Simulation summary

crystal; space group; case; method; remark; result
amorphous oxide of Ga and Zn in the atomic ratio 1:2; -; "O atom (bonded to 2 Ga and 2 Zn; to 1 Ga and 2 Zn without the defect; 3.17 Å from the defect) at an O vacancy (charge 0; the missing O was bonded to 1 Ga and 3 Zn; nearest metals Ga at 1.4 Å, Zn at 2.0 Å, Zn at 2.4 Å, Zn at 2.5 Å and Ga at 3.4 Å)"; LAK on r2SCAN geometries; "such values missed their lab check; a learned potential made the glass; includes a lasting rearrangement of the glass"; ¹⁷O quadrupole coupling C_Q (eQV_zz/h) 3.18 MHz
polar orthorhombic ZrO₂ (space group Pca2_1) with 3.12% of the cations replaced by Al and 1.56% of the anions replaced by H; -; unstressed, one Zr₃₁AlO₆₃H special quasi-random structure, single-domain, long axis labelled 1, positive 3 along the polarization relative to the fluorite parent phase; r2SCAN+rVV10; not checked against measurements; "piezoelectric coefficient e33 -1.82 C m⁻²; piezoelectric coefficient e31 -1.75 C m⁻²; piezoelectric coefficient e32 -1.93 C m⁻²; piezoelectric coefficient e15 -0.28 C m⁻²; piezoelectric coefficient e24 0.74 C m⁻²"
the gas-phase insertion TiI4 + GeH2 → Ti(GeH2I)I3; -; -; ωB97X-D3(BJ); -; "TS entropy at 298 K and 1 bar relative to separated reactants (singlet pathway, step 2 of 2) -157.6 J/(mol K); zero-point correction to the barrier measured from the separated reactants for step 2 of 2 on the singlet pathway 12.9 kJ/mol"
clean NiAl(110) surface; -; ordered monolayer of the thiol C11H24OS (R-SH → RS* + ½ H2, R = 11-hydroxyundecyl); optB88-vdW on rev-vdW-DF2 geometries; this kind of calculation missed its lab check; surface coverage giving the lowest energy per molecule, out of 3.46 and 4.33 4.33 molecules/nm²
zinc blende gallium(III) arsenide; F4̄3m; defect pair of a Ga antisite on the As site and As-site N (Ga_As–N_As), q = -1, S = 1/2, approximately C1 symmetry; PBEsol on HSE06 geometries; -; "sum of As atomic spin populations 0.44 electrons; sum of Ga atomic spin populations 0.56 electrons; sum of N atomic spin populations 0.00 electrons"
hydroxylated alpha-Al₂O₃ (0001) surface with 15.3 bridging OH groups per square nanometre; -; reaction O-H* + Ta(NtBu)(NEt2)3 → O-Ta(NtBu)(NEt2)2* + HNEt2 (first ligand exchange), in-plane supercell area 1.37 nm²; rev-vdW-DF2//r2SCAN+rVV10; "r2SCAN+rVV10 missed its lab check on barriers; includes a rearrangement after desorption"; Ea,overall incl. desorption (largest energy increase from any state to a later one) 1.10 eV
interstitial W in a-SiCN:H with 21 at.% H; -; charge state +1, EF at midgap, averaged over the lowest-energy site of each cell; PBEsol on r2SCAN geometries; "not checked against measurements; the glass is a bond-switching model; the guest binds to a flaw of the glass in some cells; the glass settled further in some cells"; "E_sol (ref. bulk W) 1.90 eV; solution energy relative to a free W atom -7.24 eV"
(001)-oriented ferroelectric PbZr₀.₅Ti₀.₅O₃ film (P4mm) sandwiched between short-circuited nickel-terminated NiAl(001) electrodes; -; 17 cation planes thick, ending in (Zr,Ti)O2, ordered alloy, CsCl-type NiAl strained to fit the film, abrupt single-domain model; LDA on r2SCAN+rVV10 geometries; "not checked against measurements; carriers spilled into the film in r2SCAN+rVV10, so barriers and fields reflect a pinned band edge, not the interface"; through-thickness electric field in the film (positive along P, negative against it) -3.6 MV/cm